[rVV10] InAl2As3 (P3m1): formation energy per atom = 0.10 eV per atom
[PET-MAD-S 1.6 (machine-learned potential)] WTiSi4 (C2/m): formation energy per atom = -0.35 eV per atom
[DFT (r2SCAN)] TaNb6N7 (R-3): formation energy per atom = -1.12 eV per atom
[PET-OMat-S (machine-learned potential)] VPtNi (Imm2): formation energy per atom = -0.43 eV per atom
[PBE+D3(BJ)] ordered AlTe0.5Se0.5 (R3m): formation energy per atom = -0.44 eV per atom
[DFT (PBE)] V4InC3 (P63/mmc): formation energy per atom = -0.49 eV per atom
[SCAN] ZnTaO3 (Pm-3m): formation energy per atom = -2.07 eV per atom
[DFT (PBEsol)] Ca3MgO4 (P4/mmm): formation energy per atom = -2.90 eV per atom
[PET-OMat-S (machine-learned potential)] CoPtPdMn (Pmmm) (remark: not the ground state): formation energy per atom = -0.17 eV per atom
[DFT (r2SCAN)] Ta3Ge (Pm-3m): formation energy per atom = -0.10 eV per atom
[PBE+U] Sr4MnVO8 (Cmmm): formation energy per atom = -2.88 eV per atom
[DFT (PBEsol)] W3ZrSi5 (Cm): formation energy per atom = -0.31 eV per atom